Simulation summary

Sb substitutional at the Mo site of freestanding single-layer 2H-MoSe₂ | hybrid DFT (HSE06) (remark: such sites, shapes and spins missed their lab check) | distance from the Sb atom to its nearest neighbour, Se (charge +1) 2.64 Å | Bader charge of the Sb atom (charge +1) 1.23 e | net spin moment (charge 0) 1 μB | distance from the Sb atom to its nearest neighbour, Se (charge 0) 2.62 Å | Bader charge of the Sb atom (charge 0) 1.25 e | net spin moment (charge -1) 0.0 μB
cristobalite-like GeSe₂ (space group I4̄2d), Sb_Ge center | hybrid DFT (HSE06) | distance from the Sb atom to its nearest neighbour, Se (charge +1) 2.50 Å | displacement of the Sb atom from the lattice site (charge +1) 0.01 Å | distance from the Sb atom to its nearest neighbour, Se (charge 0) 2.57 Å | displacement of the Sb atom from the lattice site (charge 0) 0.33 Å | distance from the Sb atom to its nearest neighbour, Se (charge -1) 2.62 Å | displacement of the Sb atom from the lattice site (charge -1) 0.58 Å
hexagonal CdSe, Sb_Se center | DD-RSH-CAM | distance from the Sb atom to its nearest neighbour, Se (charge +3) 2.62 Å | displacement of the Sb atom from the lattice site (charge +3) 2.34 Å | distance from the Sb atom to its nearest neighbour, Cd (charge 0) 2.75 Å | displacement of the Sb atom from the lattice site (charge 0) 0.07 Å | distance from the Sb atom to its nearest neighbour, Cd (charge -1) 2.70 Å | displacement of the Sb atom from the lattice site (charge -1) 0.02 Å